oxygen atom transfer from adsorbed CoO(Me-amd) to the Co(0001) surface leaving adsorbed Co(Me-amd) (Me-amd: N,N'-dimethylacetamidinate) was studied in RPBE//rev-vdW-DF2 (remark: this method puts whole depositions too far uphill), where its energy change of the surface reaction, each species adsorbed on its own equals 0.04 eV.